Formula & System & Theory & Remark & Segregation energy from its most stable form, off the lattice sites beside an empty Cu site, in bulk CuAl2 (negative if bound) [eV] \\
\hline
S substituting for Cu at the (112)[1-10] symmetric tilt grain boundary in θ-CuAl2 & substituting for Cu 1.7 Å from the boundary plane, one solute atom per 0.83 nm² & r2SCAN & not checked against measurements; the solute relaxes over 1 Å off that site & -0.55 \\
S on the Cu site at the CSL interface between Al-terminated θ-CuAl2(001) and N-terminated TaN(0001) in the WC structure & substituting for Cu 2.6 Å from the interface plane, one solute atom per 1.08 nm², matched at 3:15 surface cells, rotated by 15°, TaN strained by 0.1% and -3.7% & r2SCAN & not checked against measurements; an idealized interface, with no sites tried inside the TaN & -1.55 \\